compound & space group & case & method & result \\
\hline
1T-PtSe2 & P-3m1 & free-standing 2D crystal, 1 layer & rev-vdW-DF2 & ionization potential 5.86 eV \\
(010)-oriented InGa3P4 surface & Cm & 9.8 Å film & MS2 & calculated lowest direct band-gap energy E_dir 1.596 eV \\